First-principles data

r²SCAN ΔSCF on r²SCAN+rVV10 geometries run on clean (110) surface of RuAl, F atom (in F5Mo; bonded to Mo) of reacted MoF6 (split into F5Mo (on Al and Ru) and F (on Al and Ru)), coverage 1.00 per nm² (remark: its lab check passed, but had no case like this; other products may be lower) finished: Fermi-referenced F 1s XPS binding energy calibrated to a single measured peak = 684.20 eV
one-shot HSE06 on r²SCAN+rVV10 orbitals and geometries run on a free-standing (001) film of 3 cation layers cut from polar orthorhombic (Pca21) HfO2, polar axis c, with 1 × (OH⁻ added on the positive face and H⁺ added on the negative face) per 26 Å² cell (remark: this method missed its lab check; sensitive to the arrangement of H; the k-mesh can miss a band edge) finished: bulk-referenced ionization potential of the positively polarized surface = 7.75 eV, bulk-referenced IP on the negative side of the polarization = 7.99 eV
HSE06 on r²SCAN geometries run on SiGe (F-43m) with In on 3.7% of the Si sites (8.7×10²⁰ cm⁻³), ordered alloy, periodic array of neutral dopants, at the undoped r2SCAN lattice, no spin-orbit coupling (remark: this method missed its lab check) finished: m*_opt (holes) = 0.333 m_0, intraband plasma frequency = 1.90 eV
rev-vdW-DF2 run on B–C bond cleavage (BC* → B* + C*) on the Al termination of Al₃Ta(110) finished: B-C bond length in the transition state (breaking bond) = 2.62 Å, magnitude of the TS imaginary frequency with the slab atoms held fixed = 212 1/cm, q_ads(TS), net Bader charge = -4.15 e, ΔZPE‡ (forward) = -0.05 eV